MnO6TeZn in P-31c
functional: r²SCAN+U
298 K rms displacement ⟨u_c²⟩^(1/2) of zinc atoms: 0.085 Å
Zn RMS displacement ⊥ c at 298 K: 0.086 Å
298 K rms displacement ⟨u_c²⟩^(1/2) of manganese atoms: 0.066 Å
Mn RMS displacement ⊥ c at 298 K: 0.055 Å
298 K rms displacement ⟨u_c²⟩^(1/2) of tellurium atoms: 0.064 Å
Te RMS displacement ⊥ c at 298 K: 0.053 Å

BeLa3LuS7 in P6_3
functional: DFT-r2SCAN
298 K rms displacement ⟨u_c²⟩^(1/2) of sulfur atoms: 0.096 Å
S RMS displacement ⊥ c at 298 K: 0.095 Å

CdMgTe2 in P-4m2
functional: r²SCAN+rVV10
298 K rms displacement ⟨u_c²⟩^(1/2) of magnesium atoms: 0.143 Å
Mg RMS displacement ⊥ c at 298 K: 0.144 Å
298 K rms displacement ⟨u_c²⟩^(1/2) of cadmium atoms: 0.154 Å
Cd RMS displacement ⊥ c at 298 K: 0.150 Å
298 K rms displacement ⟨u_c²⟩^(1/2) of tellurium atoms: 0.131 Å
Te RMS displacement ⊥ c at 298 K: 0.131 Å

silver tetrafluoroaurate in Fddd
functional: DFT-r2SCAN
F rms displacement from equilibrium along a, ⟨u_a²⟩^(1/2), at 298 K: 0.134 Å
rms displacement u_rms of F along [010] at T = 298 K: 0.162 Å
298 K rms displacement ⟨u_c²⟩^(1/2) of fluorine atoms: 0.153 Å

BaFe2O8P2 in P1
functional: r²SCAN+U
Ba rms displacement from equilibrium along a, ⟨u_a²⟩^(1/2), at 298 K: 0.095 Å
rms displacement u_rms of Ba along [010] at T = 298 K: 0.096 Å
298 K rms displacement ⟨u_c²⟩^(1/2) of barium atoms: 0.105 Å
Fe rms displacement from equilibrium along a, ⟨u_a²⟩^(1/2), at 298 K: 0.080 Å
rms displacement u_rms of Fe along [010] at T = 298 K: 0.075 Å
298 K rms displacement ⟨u_c²⟩^(1/2) of iron atoms: 0.090 Å

Ba2NiRuO6 in R-3m
functional: r²SCAN+U
298 K rms displacement ⟨u_c²⟩^(1/2) of barium atoms: 0.095 Å
Ba RMS displacement ⊥ c at 298 K: 0.085 Å
298 K rms displacement ⟨u_c²⟩^(1/2) of nickel atoms: 0.066 Å
Ni RMS displacement ⊥ c at 298 K: 0.071 Å
298 K rms displacement ⟨u_c²⟩^(1/2) of ruthenium atoms: 0.061 Å
Ru RMS displacement ⊥ c at 298 K: 0.064 Å

ZnAlAsSe in R3m
functional: DFT-r2SCAN
298 K rms displacement ⟨u_c²⟩^(1/2) of selenium atoms: 0.086 Å
Se RMS displacement ⊥ c at 298 K: 0.095 Å

minyulite (KAl2(PO4)2(OH)·4H2O)
functional: r²SCAN+rVV10
O rms displacement from equilibrium along a, ⟨u_a²⟩^(1/2), at 298 K: 0.094 Å
rms displacement u_rms of O along [010] at T = 298 K: 0.103 Å
298 K rms displacement ⟨u_c²⟩^(1/2) of oxygen atoms: 0.097 Å

Mn2MoP12 in C2/c
functional: DFT-r2SCAN
Mo rms displacement from equilibrium along a, ⟨u_a²⟩^(1/2), at 298 K: 0.047 Å
rms displacement u_rms of Mo along [010] at T = 298 K: 0.047 Å
298 K rms displacement ⟨u_c²⟩^(1/2) of molybdenum atoms: 0.049 Å
Mn rms displacement from equilibrium along a, ⟨u_a²⟩^(1/2), at 298 K: 0.048 Å
rms displacement u_rms of Mn along [010] at T = 298 K: 0.048 Å
298 K rms displacement ⟨u_c²⟩^(1/2) of manganese atoms: 0.048 Å

Ge2InLa2 in P4/mbm
functional: DFT-r2SCAN
298 K rms displacement ⟨u_c²⟩^(1/2) of lanthanum atoms: 0.090 Å
La RMS displacement ⊥ c at 298 K: 0.093 Å
298 K rms displacement ⟨u_c²⟩^(1/2) of indium atoms: 0.117 Å
In RMS displacement ⊥ c at 298 K: 0.119 Å
298 K rms displacement ⟨u_c²⟩^(1/2) of germanium atoms: 0.088 Å
Ge RMS displacement ⊥ c at 298 K: 0.107 Å

B4LaMo3O12 in R32
functional: r²SCAN+U
298 K rms displacement ⟨u_c²⟩^(1/2) of oxygen atoms: 0.117 Å
O RMS displacement ⊥ c at 298 K: 0.094 Å

H3O8VY3 in P2_1/m
functional: r²SCAN+U
Y rms displacement from equilibrium along a, ⟨u_a²⟩^(1/2), at 298 K: 0.067 Å
rms displacement u_rms of Y along [010] at T = 298 K: 0.069 Å
298 K rms displacement ⟨u_c²⟩^(1/2) of yttrium atoms: 0.064 Å
V rms displacement from equilibrium along a, ⟨u_a²⟩^(1/2), at 298 K: 0.057 Å
rms displacement u_rms of V along [010] at T = 298 K: 0.065 Å
298 K rms displacement ⟨u_c²⟩^(1/2) of vanadium atoms: 0.065 Å